Calculated properties

Task: estimate the ωB97X-D3(BJ) result for gaseous TePhCl⁺ (doublet, cation of: chloro(phenyl)tellurium).
Answer: Hirshfeld charge on the Te atom 0.66 e, Hirshfeld charge on the phenyl ligand 0.31 e, Hirshfeld charge on the Cl atom 0.04 e, Hirshfeld spin population on the Te atom 0.66, Hirshfeld spin population on the phenyl ligand 0.25 and Hirshfeld spin population on the Cl atom 0.09